At the optB88-vdW//r2SCAN+rVV10 level, tetrakis(dimethylamido)hafnium adsorbed on a full inhibitor layer of methoxytrimethylsilane (bound by SiMe3(OMe) → SiC4H11O* + ½ H2; 2.5 per nm²), less one molecule per cell, on clean (0001) surface of ruthenium (simulation cell cross-section 1.57 nm²) (remark: not checked against measurements) shows an energy of molecular adsorption, with negative values meaning bound of -1.13 eV.